[r²SCAN] OsSe2 in Pa-3: average phonon frequency ⟨ω⟩ = 199 1/cm, first-moment Debye temperature = 381 K, max. phononic bandgap width = 8 1/cm, vibrational zero-point energy = 37.0 meV per atom, specific heat at constant volume at 298 K = 0.198 J g⁻¹ K⁻¹